trigonal ordered NaNbSe₁.₅S₀.₅ (P3m1), neutral sodium vacancy (V(Na)) (next to 3 S and 3 Se), cell size N_atoms = 32 by HSE12 (remark: doubtful) → M_tot per cell 0.500 μ_B, highest spin magnetic moment among all atomic sites 0.116 μ_B
β-NaFeO2-type magnesium silicon nitride, palladium substituting for silicon (Pd(Si)), on 1 of 8 sublattice sites by TASK → M_tot per cell 1.997 μ_B, highest spin magnetic moment among all atomic sites 0.822 μ_B
PbTiO3 (P21/m), Bi substituting for Pb, 1 in 6 by TM → M_tot per cell 1 μ_B, highest spin magnetic moment among all atomic sites 0.342 μ_B
tetragonal CuScRa₂O₄ (P4/mmm), titanium substituting for scandium (Ti(Sc)), on 1 of 4 sublattice sites by r²SCAN+rVV10 → M_tot per cell 1 μ_B, highest spin magnetic moment among all atomic sites 0.106 μ_B
Ba3MoO6 (P21/c), Rb substituting for Ba (6-fold site), 1 in 12 by PBEsol → M_tot per cell 1 μ_B, highest spin magnetic moment among all atomic sites 0.282 μ_B
wurtz-stannite CdCu₂SiSe₄, bismuth substituting for cadmium (Bi(Cd)), on 1 of 4 sublattice sites by r²SCAN+D3(BJ) → M_tot per cell 1 μ_B, highest spin magnetic moment among all atomic sites 0.333 μ_B
theta-Al2O3 (C2/m), Ge substituting for O (site 2 of 3), 1 in 36 by r²SCAN+D3(BJ)-ATM → M_tot per cell 2 μ_B, highest spin magnetic moment among all atomic sites 0.544 μ_B
tetragonal copper zinc tin sulphide (Cu₂ZnSnS₄) (I4̄2m), vanadium substituting for copper, on 1 of 8 sublattice sites by PBEsol (remark: doubtful: the cell isn't fully relaxed) → M_tot per cell 1.417 μ_B, highest spin magnetic moment among all atomic sites 1.283 μ_B
TiPdSi (Pnma), Mn substituting for Ti, 25% Mn by BLYP (remark: doubtful: the moment doesn't fit the electron count, so bands are partly filled on this k-mesh) → M_tot per cell 3.134 μ_B, highest spin magnetic moment among all atomic sites 3.240 μ_B
cubic iron monoaluminide (FeAl) (Pm3̄m), copper substituting for aluminum (Cu(Al)), on 1 of 16 sublattice sites by PBEsol (remark: doubtful) → M_tot per cell 10.96 μ_B
rhombohedral ordered Ga₂.₅Al₀.₅N₂P (R3), neutral phosphorus vacancy (V(P)) (next to 1 Al and 3 Ga), cell size N_atoms = 24 by PBEsol (remark: doubtful) → M_tot per cell 0.161 μ_B, highest spin magnetic moment among all atomic sites 0.011 μ_B
hexagonal MnLa₄OS₆ (P6₃mc), neutral sulfur vacancy (V(S)) (5-fold site), cell size N_atoms = 24 by optPBE-vdW (remark: not the ground state) → M_tot per cell 8.001 μ_B, highest spin magnetic moment among all atomic sites 3.845 μ_B